Formula  System  Theory  Remark  Isotropic ²⁹Si hyperfine coupling a [MHz]  Axial ²⁹Si hyperfine coupling b (A∥ = a + 2b) [MHz]
4H-SiC  fluorine at the carbon position paired with vanadium at the silicon position, 4H polytype, charge -1, spin 3/2, on the hexagonal site of Si and the quasi-cubic site of C, about Cs symmetry, nucleus: Si with 4 C at 1.84 to 1.91 Å, 3.08 Å from the atom with the most spin, mean of 2 alike  PBEsol on HSE06 geometries  the isotropic part lacks core polarization  -15.8  -0.36
diamond cubic Si  tellurium–zinc defect pair (Te_Si–Zn_Si), charge +1, spin 1/2, about Cs symmetry, nucleus: Si with 1 Zn at 2.32 Å and 3 Si at 2.34 Å, 4.04 Å from the atom with the most spin  DD-PBE0 on HSE06 geometries  probably depends on the cell's size; rough, as it's sensitive to the k-mesh; the isotropic part lacks core polarization  7.37  -1.30